## full-Heusler Ni2SnZr (100) surface, without spin polarization
PBE results
specific surface energy: 1.7 J/m2

## P6S2Si7 (P2/m, no. 10)
r2SCAN results
average volume per atom: 24 Å^3/atom

## Al6ScZr (Fm-3m, no. 225)
r2SCAN results
net spin moment: 0.0 μB/atom

## I7Rb (P21/c, no. 14)
r2SCAN+rVV10 results
formation energy from the elements: -0.4 eV/atom

## Ti5Nb5Ge6 (P-6)
PBEsol results
average volume per atom: 16 Å^3/atom

## PaCoB4 (Cmmm), interstitial H
PBE results
E_bind (single H interstitial): -0.78 eV
V(host + one H atom) − V(host): 2.2 Å³
change in total magnetic moment of the cell on adding one H atom: 0.00 Bohr magnetons

## diamond (C), doped with 10^19.7 cm⁻³ B, grown at 1700 °C
Our DFT code (r2SCAN) results
remark: an upper limit
base-10 logarithm of the compensating charge per cubic centimeter: 12

## Cs2O3Sn2 (I-4m2, no. 119)
r2SCAN+rVV10 results
ρ: 5.09 g/cc
ΔE vs. competing phases: 103 meV per atom
energy of cohesion: 3.96 eV/atom
experiment: Cs2O3Sn2 (orthorhombic, Pnma): density 4.84 g/cm³

## Br4KLu (P2/c, no. 13)
HSE06 results
computed smallest direct band-gap energy E_g,dir: 5.75 eV

## InNSr2 (Pmma, no. 51)
HSE06 results
computed VBM–CBM gap: 0.0 eV

## GaAs co-doped with 10^15.5 cm⁻³ Be and 10^17.5 cm⁻³ O and grown at 600 °C with an anion share of 0.8
VASP (PBEsol) results
remark: in holes, at the solubility limit
log10 doping limit (cm⁻³): 16.38

## Li2N3SiY (C2/m, no. 12)
r2SCAN results
ρ: 3.39 g/cc
ΔE vs. competing phases: 164 meV per atom
energy of cohesion: 4.95 eV/atom

## O2PoY2 (C2/c, no. 15)
HSE06 results
computed smallest direct band-gap energy E_g,dir: 2.04 eV
ρ: 6.97 g/cc
ΔE vs. competing phases: -109 meV per atom

## AsBaCs (211) surface (F-43m, no. 216)
r2SCAN+rVV10 results
remark: may be polar
specific surface energy: 0.4 J/m2

## SnS containing 10^18.53 Tl atoms/cm³, grown at 400 °C and anion richness 1 (0 = anion-poor, 1 = anion-rich)
VASP (PBEsol with hybrid band edges) results
decimal logarithm of the hole number density per cubic centimetre: 18.94
supersaturation in energy terms: -0.450 eV

## LiCuO2 (C2/m), (10-1) surface
r2SCAN+rVV10 results
ionization potential (IP): 6.2 eV

## Ba3Y2O5Se (P4/mmm)
r2SCAN, of the electrons alone results
index of refraction: 2.088
optical birefringence: 0.008

## orthorhombic perovskite F3HgK
r2SCAN results
formation energy from the elements: -2.2 eV/atom

## BiIO2Sr (Cmcm, no. 63)
r2SCAN results
optical dielectric constant calculated with r2SCAN: 4.46

## BiNRa3 (Pm-3m, no. 221)
r2SCAN+rVV10 results
formation energy from the elements: -0.8 eV/atom

## Ge2S3Tl2 (R-3m, no. 166)
HSE06 results
computed VBM–CBM gap: 0.0 eV

## Br6K3Sc (C2, no. 5)
r2SCAN+rVV10 results
ρ: 2.90 g/cc
ΔE vs. competing phases: 56 meV per atom
energy of cohesion: 3.52 eV/atom

## SnSi2O6 (C2/c)
r2SCAN+rVV10 results
net spin moment: 0.0 μB/atom

## Ge2IrNd (Immm, no. 71)
r2SCAN results
formation energy from the elements: -0.9 eV/atom